First-principles data

| formula | case | method | remark | result |
|---|---|---|---|---|
| dissociative step H₂* → 2 H* on the Ru(101̄5) slab precovered to 1.8 dmpd nm⁻² | 1.69 nm² cell, dmpd: 2,4-dimethylpentadienyl | harmonic transition-state theory on optB88-vdW//rev-vdW-DF2 | the same calculation in rev-vdW-DF2 missed its lab check on clean surfaces' barriers; an adsorbed state may be short-lived; it may split as it lands | log10 of the forward rate constant in s⁻¹ (200 °C) 13.0; log10 of the forward rate constant in s⁻¹ (300 °C) 13.0; log10 of the forward rate constant in s⁻¹ (400 °C) 13.0 |
| c-[C(CH₂CH₃)(O)CHCCHCH]* + O* → c-[C(CH₂CH₃)(O)CHCCCH]* + OH* on Ir(100) | - | harmonic transition-state theory on rev-vdW-DF2 | this method missed its lab check on barriers | log10 of the forward rate constant in s⁻¹ (200 °C, per site at unit coverages) 1.9; log10 of the forward rate constant in s⁻¹ (300 °C, per site at unit coverages) 3.8; log10 of the forward rate constant in s⁻¹ (400 °C, per site at unit coverages) 5.2; log10 of the backward rate constant in s⁻¹ (300 °C, per site at unit coverages) 2.9 |
| the reaction CH3OH* → CH3O* + H* on Rh(111) precovered with 1.9 (Cp) per nm² | 1.57 nm² cell | harmonic transition-state theory on r²SCAN+rVV10//rev-vdW-DF2 | the same calculation in rev-vdW-DF2 missed its lab check on clean surfaces' barriers; the slab's lower magnetic state isn't used | log10 of the forward rate constant in s⁻¹ (200 °C) 6.8; log10 of the forward rate constant in s⁻¹ (300 °C) 7.7; log10 of the forward rate constant in s⁻¹ (400 °C) 8.3; log10 of the backward rate constant in s⁻¹ (300 °C, per site at unit coverages) 5.6 |
| Ni(tmeda)Cl₂* + Al(C₂H₅)₂* → Ni(tmeda)Cl* + Al(C₂H₅)₂Cl* on Al-terminated NiAl(100) | tmeda: tetramethylethylenediamine | harmonic transition-state theory on RPBE//rev-vdW-DF2 | further bonds break past the saddle | log10 of the forward rate constant in s⁻¹ (200 °C, per site at unit coverages) 6.5; log10 of the forward rate constant in s⁻¹ (300 °C, per site at unit coverages) 7.4; log10 of the forward rate constant in s⁻¹ (400 °C, per site at unit coverages) 8.1; log10 of the backward rate constant in s⁻¹ (300 °C, per site at unit coverages) 7.1 |
| the reaction Al(CH2CHCH2)* → Al* + CH2CHCH2* on Al-terminated Ni2Al3(10-11) | - | harmonic transition-state theory on optB88-vdW//rev-vdW-DF2 | the same calculation in rev-vdW-DF2 missed its lab check on barriers | log10 of the forward rate constant in s⁻¹ (200 °C) 6.2; log10 of the forward rate constant in s⁻¹ (300 °C) 7.3; log10 of the forward rate constant in s⁻¹ (400 °C) 8.0; log10 of the backward rate constant in s⁻¹ (300 °C, per site at unit coverages) 1.5 |
| reaction MoO2(acac)2* → MoO2(acac)* + acac* on Mo(110) precovered with 1.1 acac per nm² | 1.75 nm² cell, acac: acetylacetonate | harmonic transition-state theory on RPBE//rev-vdW-DF2 | the program warned about an electronic state; the barrier may be far too high, as the path may not begin at the reactant's lowest pose; the search may have missed a lower arrangement of the layer; may be too fast, as any rise to the separated fragments isn't counted | log10 of the forward rate constant in s⁻¹ (200 °C) 9.1; log10 of the forward rate constant in s⁻¹ (300 °C) 9.8; log10 of the forward rate constant in s⁻¹ (400 °C) 10.3 |